Within SOGGA, AgZn$_2$BaSi (space group I4mm) is found to have a formation energy per atom of -0.26 eV/atom.

ordered Hg$_{0.5}$Cd$_{0.5}$Se (space group Pmc2$_1$) was studied in LDA (remark: doubtful: it includes the strain energy of another functional's geometry), where its formation energy per atom equals -0.36 eV/atom.

Within HSE06, NiScC$_2$ (space group Amm2) is found to have a formation energy per atom of -0.40 eV/atom.

Within LDA, AlLi$_2$O$_2$F (space group P-3m1) is found to have a formation energy per atom of -3.07 eV/atom.